DFT results

With PBE, we obtain for Al2 N1 P1 in P-4m2, No. 115 (remark: doubtful: differences from other cells or methods may come from unequal k-meshes, smearings or other settings) a Voigt–Reuss–Hill shear modulus of 63.01 GPa, a Hill Young's modulus EH of 160.5 GPa, a C11 of 202.0 GPa, a C12 of 63.24 GPa, a C13 of 94.53 GPa and a C33 of 157.9 GPa.

With revPBE, we obtain for the ruthenium cobalt nickel silicide RuCoNiSi6 in P3m1, No. 156 (+2.25% shear deformation between [0001] and [1-100]) a mean density of states in a window of roughly ±0.2 eV centred on EF of 0.368 states/eV per atom.

Calculations on I1 Na3 O1 in Pm-3m, No. 221 (+2.4% biaxial strain parallel to (001)) with PBE yield a D_calc of 3.199 g/cm³, a mean distance to the closest neighbouring atom of 2.578 Å, a min. Na–1NN distance of 2.336 Å, a d_max from Na to its first coordination shell of 2.426 Å and a perpendicular strain ε⊥ along the (001) normal of -1.422 %.

With r²SCAN+rVV10, we obtain for SnPt2Sb2Te6 in R3m (-3% biaxial strain in the (0001) plane, other dimensions held) a mean density of states in a window of roughly ±0.4 eV centred on EF of 0.430 states/eV per atom.

Calculations on the Gd-Co-Pb compound Gd12Co6Pb in Im-3, No. 204 with PBE+U yield an atomic volume of 25 A^3/atom.

Calculations on MgPb2S2Se in Imm2 (-4.5% biaxial strain in the (001) plane, other dimensions held) with PBEsol yield a total energy per atom referenced to zero strain of 47.78 meV/atom and an average in-plane normal stress (+ tensile, − compressive) of -7.761 GPa.

Calculations on the barium titanium tin oxide Ba2TiSnO6 in Fm-3m, No. 225 with PBE (remark: without LO-TO splitting) yield a maximum zone-center phonon frequency (no LO-TO splitting) of 708 cm^-1.

Calculations on Li3Ag in Fm-3m (+0.8% biaxial strain in the (001) plane) with BLYP (remark: without LO-TO splitting) yield a maximum zone-center phonon frequency (no LO-TO splitting) of 358 cm^-1.

With LDA, we obtain for the magnesium bismuth bromide Mg2BiBr in R3m, No. 160 a lowest zone-centre optic mode frequency (negative when imaginary) of 35.95 cm^-1.

With PBEsol, we obtain for cubic LaAlO3 in Pm-3m, No. 221 (+3% biaxial strain parallel to (110)) a D_calc of 6.338 g/cm³, a mean distance to the closest neighbouring atom of 2.054 Å, a min. La–1NN distance of 2.626 Å, a d_max from La to its first coordination shell of 2.747 Å and a perpendicular strain ε⊥ along the (110) normal of -1.505 %. Experimentally, unstrained LaAlO3 (pseudocubic perovskite, R-3c) has a density of 6.51 g/cm³ (single crystal, 298 K).

Calculations on the W-Mo compound WMo2 in Fmmm, No. 69 (+1% uniaxial strain parallel to [010]) with PBE yield a lattice constant a of 3.162 Å, a unit-cell parameter b of 4.531 Å, a lattice parameter c of 13.40 Å, a D_calc of 13.00 g/cm³, a mean distance to the closest neighbouring atom of 2.733 Å and a min. W–1NN distance of 2.739 Å.

With WC, we obtain for C1 Hf1 Se1 Zr1 in R3m, No. 160 (remark: doubtful: the smearing may have much effect on the result) a Fermi-level density of states of 0.260 states/eV per atom.

Calculations on Al1 B3 N4 in Imm2, No. 44 with r²SCAN+rVV10 yield a calculated band gap of 3.0 eV.

Calculations on Ge3 Si1 Sn2 in P3m1, No. 156 with PET-OMat-S (machine-learned potential) yield an atomic volume of 27 A^3/atom.

With PBEsol, we obtain for ordered Cd0.5Hg0.5Te in P-4m2, No. 115 (+2% biaxial strain parallel to (100)) (remark: without LO-TO splitting) a maximum zone-center phonon frequency (no LO-TO splitting) of 140 cm^-1.

With PBEsol, we obtain for the molybdenum indium selenide Mo4InSe8 in F-43m, No. 216 (remark: doubtful) a mean density of states in a window of roughly ±0.4 eV centred on EF of 0.384 states/eV per atom and a spin polarization near the Fermi level of -20.61 %.